DFT results

At the DFT (LDA) level, the (100) surface of U2Co2Sn (space group P4/mbm) (3.6 Å film) (remark: doubtful: the run may have ended in a false, metastable or unconverged electronic or spin state) shows a magnetic moment of 0.00 μB per atom.
At the DFT-PBEsol level, F6 K2 Li1 Ni1 (space group Fm-3m) (remark: doubtful: the cell's symmetry or starting geometry may have kept it from a lower structure) shows a near-Fermi-level density of states (DOS, window half-width ≈ 0.4 eV) of 0.271 states/eV per atom and a DOS spin polarization near EF of 91.32 %.
According to mTASK, the (100) surface of SrTaIr2Al (space group I-4m2) (6.3 Å film) has a near-Fermi-level density of states (DOS, window half-width ≈ 0.2 eV) of 0.540 states/eV per atom.
According to rSCAN, the (100) surface of Hg3SeTe2 (space group I-4m2) (4.5 Å film) has a calculated min. direct gap of 1.233 eV.
At the DFT-PBEsol level, the (0 0 1) Ge1 Ti1 V1 surface (space group Pnma) (16.0 Å film) shows a work function of 4.35 eV.
At the DFT (r2SCAN) level, the (0 1 0) Cs1 F3 Na2 surface (space group Immm) (4.6 Å film) shows an electron affinity of 0.60 eV.
According to MEAM (force field), Co8 Fe2 Mn1 Ni1 (space group Cmm2) (remark: without LO-TO splitting) has a highest Γ-point phonon frequency of 285 cm^-1.
At the PET-OMAD-S (machine-learned potential) level, Al4 Ru5 Ti1 (space group P4/mmm) shows a bulk modulus B of 205 GPa.
At the DFT-PBEsol level, V_Ta^{×} in Al1 B8 Mg2 Ta1 (space group P6/mmm) (48-atom cell) shows a near-Fermi-level density of states (DOS, window half-width ≈ 0.4 eV) of 0.146 states/eV per atom.
According to DFT (r2SCAN), La1 O2 (space group P-1) has a cell length a of 3.950 angstrom, a b of 6.022 angstrom, a cell length c of 6.982 angstrom, a mass per unit volume of 5.827 g cm⁻³, an average distance from each atom to its closest neighbor of 2.157 angstrom and a minimum distance between any two atoms of 1.369 angstrom.
At the rev-vdW-DF2 level, Pd_i^{×} in In1 Pd2 Si1 Sr1 (space group P4/nmm) (30-atom cell) shows a near-Fermi-level density of states (DOS, window half-width ≈ 0.4 eV) of 0.503 states/eV per atom.
At the BEEF-vdW level, the (1 1 0) Mo1 Nb1 Ti1 Zn1 surface (space group P4mm) (9.2 Å film) shows a work function of 4.67 eV.
At the hybrid DFT (HSE06) level, the (11-20) B4 Ca1 V1 surface (space group P6/mmm) (6.1 Å film) shows a near-Fermi-level density of states (DOS, window half-width ≈ 0.2 eV) of 0.207 states/eV per atom.
According to DFT (LDA), Al_Sb^{×} (6-fold site) in Al1 As3 In5 Sb3 (space group Amm2) (24-atom cell, from the pure elements) (remark: doubtful: it includes the strain energy of another functional's geometry) has a formation energy of 0.84 eV.
At the BEEF-vdW level, the (0 1 0) Al1 Nb5 surface (space group Cmmm) (20.4 Å film) shows a near-Fermi-level density of states (DOS, window half-width ≈ 0.2 eV) of 1.034 states/eV per atom.
At the PBEsol+D3 level, Zn_Ga (site 2 of 3) in ordered Ga0.875Al0.125As (space group Fmm2) (1 in 14) shows a calculated largest gap near EF of 0.636 eV and a calculated energy of the lowest unoccupied state relative to the highest occupied state of 0.000 eV.
According to DFT (r2SCAN), the (11-20) ordered Ga0.8Al0.2P0.2Sb0.8 surface (space group R3m) (8.5 Å film) has a specific surface energy of 0.53 J m-2.
According to PBEsol+DMFT, Ag_Ru in Al1 Co1 Cu1 Ru1 (space group F-43m) (1 in 8) has a largest screened d-shell local moment in the paramagnetic phase of 0.620 μ_B and a largest instantaneous d-shell magnetic moment of 1.506 μ_B.
At the DFT (LDA) level, CoPt2Ni3 (space group P-3m1) (remark: doubtful: it includes the strain energy of another functional's geometry) shows a formation energy from the elements of 0.07 eV atom⁻¹.
At the sX-LDA level, As8 Ge2 Pb1 Sn1 Zn4 (space group C2) (remark: doubtful: it includes the strain energy of another functional's geometry) shows a mixing enthalpy with respect to I-4 Zn2SnGeAs4 and I-4 Zn2PbGeAs4 of 0.748 meV per atom.
At the PBEsol+SOC level, Cd_Si in SiO2 (silica) (space group I-42d) (1 in 16) shows a net spin magnetization integrated over the cell of 1.998 μ_B, a maximum atom-resolved spin moment of 0.295 μ_B and a highest atom-resolved orbital moment mL in absolute value of 0.023 μ_B.
At the DFT-PBEsol level, Ag_Pb (7-fold site) in O9 Pb3 Ti1 Zr2 (space group Cm) (1 in 9) shows a substitution energy E_sub of 3.55 eV.
At the DFT-PBEsol level, Pt_Cu^{×} in Cu1 Pt2 Zn1 (space group I4/mmm) (32-atom cell) shows a near-Fermi-level density of states (DOS, window half-width ≈ 0.4 eV) of 0.495 states/eV per atom.
At the r2SCAN+D4 level, V_Au^{×} in Au1 Zn1 (space group P2_13) (32-atom cell) shows a near-Fermi-level density of states (DOS, window half-width ≈ 0.4 eV) of 0.268 states/eV per atom.